Simulation summary

Q: What does r²SCAN+rVV10 give for Rb4Ag2SbP [Amm2]?
A: The first-neighbor distance r(Ag–P) is 2.44 Å, the first-neighbor distance r(Ag–Sb) is 2.69 Å, the nearest-neighbour Rb–Rb distance is 3.47 Å and the first-neighbor distance r(Rb–P) is 3.57 Å.

Task: estimate the r2SCAN meta-GGA result for Sc₆SbS₅ [C2/m].
Answer: first-neighbor distance r(Sc–S) 2.52 Å and first-neighbor distance r(Sc–Sb) 2.81 Å

Q: What does r²SCAN+rVV10 give for C18H14BrN3O2S [P-1]?
A: The first-neighbor distance r(H–N) is 1.05 Å, the first-neighbor distance r(C–H) is 1.08 Å, the first-neighbor distance r(C–O) is 1.22 Å, the first-neighbor distance r(C–N) is 1.32 Å, the nearest-neighbour C–C distance is 1.35 Å and the first-neighbor distance r(C–S) is 1.73 Å.

Q: What does r2SCAN meta-GGA give for CoGaAl [Pnma]?
A: The first-neighbor distance r(Co–Al) is 2.39 Å and the first-neighbor distance r(Co–Ga) is 2.39 Å.

Q: What does r2SCAN meta-GGA give for Ta₃Ru₄ [Pnma]?
A: The first-neighbor distance r(Ta–Ru) is 2.49 Å.

Task: estimate the r2SCAN meta-GGA result for TaAuZn [P4/nmm].
Answer: nearest-neighbour Zn–Zn distance 2.65 Å, first-neighbor distance r(Au–Zn) 2.75 Å and nearest-neighbour Ta–Ta distance 2.90 Å

Task: estimate the r²SCAN+rVV10 result for Na₂YSbSe₄ [P2/m].
Answer: first-neighbor distance r(Sb–Se) 2.87 Å, first-neighbor distance r(Y–Se) 2.87 Å and first-neighbor distance r(Na–Se) 2.99 Å

Q: What does r2SCAN meta-GGA give for Sc₅TiRu₆ [Cmmm]?
A: The first-neighbor distance r(Ti–Ru) is 2.68 Å and the first-neighbor distance r(Sc–Ru) is 2.71 Å.

Task: estimate the r2SCAN meta-GGA result for Rh2WGa [P4/mmm].
Answer: first-neighbor distance r(Rh–Ga) 2.60 Å and first-neighbor distance r(Rh–W) 2.73 Å

Task: estimate the r2SCAN meta-GGA result for Zr₂CoNi [P-1].
Answer: nearest-neighbour Ni–Ni distance 2.57 Å, first-neighbor distance r(Co–Ni) 2.63 Å, first-neighbor distance r(Zr–Co) 2.64 Å and first-neighbor distance r(Zr–Ni) 2.65 Å

Task: estimate the r2SCAN meta-GGA result for Sc₃Ag₈ [C2/m].
Answer: nearest-neighbour Ag–Ag distance 2.88 Å and first-neighbor distance r(Sc–Ag) 2.91 Å

Q: What does r²SCAN+rVV10 give for Cs₂RbGe₂Cl₇ [C2/m]?
A: The first-neighbor distance r(Ge–Cl) is 2.39 Å, the first-neighbor distance r(Cs–Cl) is 3.42 Å and the first-neighbor distance r(Rb–Cl) is 3.60 Å.

Task: estimate the r2SCAN meta-GGA result for PdAuZn₄ [C2/m].
Answer: nearest-neighbour Zn–Zn distance 2.61 Å, first-neighbor distance r(Pd–Zn) 2.65 Å and first-neighbor distance r(Au–Zn) 2.71 Å

Q: What does r²SCAN+rVV10 give for C₈H₁₂ClNO₆ [P-1]?
A: The first-neighbor distance r(H–O) is 0.98 Å, the first-neighbor distance r(H–N) is 1.02 Å, the first-neighbor distance r(C–H) is 1.08 Å, the first-neighbor distance r(C–O) is 1.36 Å, the nearest-neighbour C–C distance is 1.38 Å and the first-neighbor distance r(O–Cl) is 1.44 Å.

Q: What does r2SCAN meta-GGA give for Sc12Cu5Sn [Immm]?
A: The nearest-neighbour Cu–Cu distance is 2.40 Å, the first-neighbor distance r(Sc–Cu) is 2.54 Å and the first-neighbor distance r(Sc–Sn) is 3.12 Å.

Q: What does r2SCAN meta-GGA give for calcium metaphosphate [Cc]?
A: The first-neighbor distance r(P–O) is 1.48 Å and the first-neighbor distance r(Ca–O) is 2.29 Å.

Task: estimate the r2SCAN meta-GGA result for BaSn₂Ge₂ [I4/mmm].
Answer: nearest-neighbour Ge–Ge distance 2.80 Å, first-neighbor distance r(Sn–Ge) 2.89 Å and first-neighbor distance r(Ba–Sn) 3.78 Å

Q: What does r²SCAN+rVV10 give for K₃Na₃ScBr₈ [R-3m]?
A: The first-neighbor distance r(Sc–Br) is 2.80 Å, the first-neighbor distance r(Na–Br) is 2.96 Å and the first-neighbor distance r(K–Br) is 3.21 Å.

Q: What does r2SCAN meta-GGA give for Y₄AuC₂ [Cmcm]?
A: The first-neighbor distance r(Y–C) is 2.47 Å and the first-neighbor distance r(Y–Au) is 2.91 Å.

Q: What does r2SCAN meta-GGA give for RhAuZn [P6₃/mmc]?
A: The first-neighbor distance r(Rh–Zn) is 2.53 Å and the nearest-neighbour Au–Au distance is 2.68 Å.

Q: What does r2SCAN meta-GGA give for Ti₈TaBi₂ [C2/m]?
A: The nearest-neighbour Ti–Ti distance is 2.70 Å, the first-neighbor distance r(Ti–Ta) is 2.82 Å and the first-neighbor distance r(Ti–Bi) is 2.88 Å.

Q: What does r2SCAN meta-GGA give for CaLaPt₈B₂ [P6/mmm]?
A: The first-neighbor distance r(Pt–B) is 2.20 Å, the nearest-neighbour Pt–Pt distance is 2.74 Å, the first-neighbor distance r(La–Pt) is 3.14 Å and the first-neighbor distance r(Ca–Pt) is 3.17 Å.

Task: estimate the r2SCAN meta-GGA result for Ba₃Yb₂O₅Cl₂ [I4/mmm].
Answer: first-neighbor distance r(Yb–O) 2.09 Å, first-neighbor distance r(Ba–O) 2.73 Å and first-neighbor distance r(Yb–Cl) 2.99 Å

Task: estimate the r²SCAN+rVV10 result for La2Te3 [R-3c].
Answer: first-neighbor distance r(La–Te) 3.19 Å

Q: What does r2SCAN meta-GGA give for FeNi5 [C2/m]?
A: The nearest-neighbour Ni–Ni distance is 2.45 Å and the first-neighbor distance r(Fe–Ni) is 2.47 Å.

Q: What does r2SCAN meta-GGA give for La₃Ag₈Zn₃ [C2/m]?
A: The first-neighbor distance r(Ag–Zn) is 2.61 Å and the first-neighbor distance r(La–Ag) is 3.17 Å.

Task: estimate the r2SCAN meta-GGA result for Li3CuNb4O12 [P1].
Answer: first-neighbor distance r(Nb–O) 1.86 Å, first-neighbor distance r(Cu–O) 1.97 Å and first-neighbor distance r(Li–O) 2.02 Å

Task: estimate the r²SCAN+rVV10 result for YPu₃Te₄ [Cmmm].
Answer: first-neighbor distance r(Y–Te) 3.09 Å and first-neighbor distance r(Pu–Te) 3.13 Å

Q: What does r²SCAN+rVV10 give for C₃₆H₂₀F₈N₄O₈ [P-1]?
A: The first-neighbor distance r(C–H) is 1.08 Å, the first-neighbor distance r(H–N) is 1.10 Å, the first-neighbor distance r(H–O) is 1.14 Å, the first-neighbor distance r(C–O) is 1.22 Å, the first-neighbor distance r(C–F) is 1.33 Å and the first-neighbor distance r(C–N) is 1.33 Å.

Task: estimate the r²SCAN+U result for Sr₃Fe₂OsO₉ [P-3m1].
Answer: first-neighbor distance r(Os–O) 1.91 Å, first-neighbor distance r(Fe–O) 1.92 Å and first-neighbor distance r(Sr–O) 2.72 Å

Task: estimate the r2SCAN meta-GGA result for Sc₂V₄Si₅ [Ibam].
Answer: first-neighbor distance r(V–Si) 2.41 Å, nearest-neighbour Si–Si distance 2.42 Å and first-neighbor distance r(Sc–Si) 2.66 Å

Q: What does r²SCAN+rVV10 give for Sc₃Te₂Se₂ [C2/m]?
A: The first-neighbor distance r(Sc–Se) is 2.74 Å and the first-neighbor distance r(Sc–Te) is 2.86 Å.